The band of the bend of OH bonded to Mo and Si (one mode per cell) at the reacting site after the step O-MoOCl3* + H → O-MoOCl2* + HCl (earlier: MoOCl4 binds at O-H and loses Cl as HCl) on hydroxylated (101) face of α-cristobalite SiO<sub>2</sub> with 4.9 OH nm⁻² present as single silanols (cell covering 1.6 square nanometres) was studied in rev-vdW-DF2 (remark: not checked against measurements; the product may have lower forms), where its IR intensity per cell with the field normal to the surface equals 88 km/mol.